Simulation summary

BaSrGe4 in Immm by DFT-r2SCAN => Fermi-level DOS projected onto Ba 5d orbitals (per eV per Ba atom) 0.44, Fermi-level DOS projected onto Sr 4d orbitals (per eV per Sr atom) 0.26, Fermi-level DOS projected onto Ge 4s orbitals (per eV per Ge atom) 0.081, Fermi-level DOS projected onto Ge 4p orbitals (per eV per Ge atom) 0.32
PaRh2Pt in P4/mmm by DFT-r2SCAN => Fermi-level DOS projected onto Pa 6d orbitals (per eV per Pa atom) 0.17, Fermi-level DOS projected onto Pa 5f orbitals (per eV per Pa atom) 0.23, Fermi-level DOS projected onto Rh 4d orbitals (per eV per Rh atom) 0.98, Fermi-level DOS projected onto Pt 5d orbitals (per eV per Pt atom) 0.64
ZrFe4B2 in P42/mnm by DFT-r2SCAN => Fermi-level DOS projected onto Zr 4d orbitals (per eV per Zr atom) 0.57, Fermi-level DOS projected onto Fe 3d orbitals (per eV per Fe atom) 0.58, Fermi-level DOS projected onto B 2p orbitals (per eV per B atom) 0.25
Sr3Au4Zn2Al2 in P-3m1 by DFT-r2SCAN => Fermi-level DOS projected onto Sr 4d orbitals (per eV per Sr atom) 0.56, Fermi-level DOS projected onto Au 5d orbitals (per eV per Au atom) 0.069, Fermi-level DOS projected onto Zn 3d orbitals (per eV per Zn atom) 0.005, Fermi-level DOS projected onto Al 3p orbitals (per eV per Al atom) 0.80
In5I6 in C2/m by r²SCAN+rVV10 => Fermi-level DOS projected onto In 5s orbitals (per eV per In atom) 0.33, Fermi-level DOS projected onto In 5p orbitals (per eV per In atom) 0.056, Fermi-level DOS projected onto I 5p orbitals (per eV per I atom) 0.28
Sr6MgZn2 in Immm by DFT-r2SCAN => Fermi-level DOS projected onto Sr 4d orbitals (per eV per Sr atom) 0.85, Fermi-level DOS projected onto Zn 3d orbitals (per eV per Zn atom) 0.004
SrIrGaSn in R3m by DFT-r2SCAN => Fermi-level DOS projected onto Sr 4d orbitals (per eV per Sr atom) 0.54, Fermi-level DOS projected onto Ir 5d orbitals (per eV per Ir atom) 0.60, Fermi-level DOS projected onto Ga 4s orbitals (per eV per Ga atom) 0.064, Fermi-level DOS projected onto Ga 4p orbitals (per eV per Ga atom) 0.48, Fermi-level DOS projected onto Sn 5s orbitals (per eV per Sn atom) 0.022, Fermi-level DOS projected onto Sn 5p orbitals (per eV per Sn atom) 0.62
GaRh5S8 in F-43m by DFT-r2SCAN => Fermi-level DOS projected onto Ga 4s orbitals (per eV per Ga atom) 0.010, Fermi-level DOS projected onto Ga 4p orbitals (per eV per Ga atom) 0.10, Fermi-level DOS projected onto Rh 4d orbitals (per eV per Rh atom) 0.78, Fermi-level DOS projected onto S 3p orbitals (per eV per S atom) 0.26